DFT results

ordered Cd0.8Hg0.2Te (space group I-4m2, tetragonal)
functional: DFT-r2SCAN
formation energy: -0.5 eV atom⁻¹

AlGa2P2Sb (space group I-4m2, tetragonal)
functional: PBEsol+D3(BJ)
formation energy: -0.3 eV atom⁻¹

CdS2SeZn2 (space group P3m1, trigonal)
functional: r2SCAN+D3(BJ)
remark: doubtful: it includes the strain energy of another functional's geometry
formation energy: -0.9 eV atom⁻¹

CuHfInPd (space group F-43m, cubic)
functional: WC
formation energy: -0.5 eV atom⁻¹

CLa2Se (space group P6_3/mmc, hexagonal)
functional: DFT-r2SCAN
formation energy: -1.2 eV atom⁻¹

Sn3Si4Ge7 (space group R3m)
functional: DFT-PBEsol
formation energy: 0.1 eV atom⁻¹

AlMo2N4W (space group P3m1, trigonal)
functional: AM05
remark: doubtful: it includes the strain energy of another functional's geometry
formation energy: -0.4 eV atom⁻¹

Cs2SnCl4Br2 (space group C2/m)
functional: r2SCAN+D3(BJ)
formation energy: -1.8 eV atom⁻¹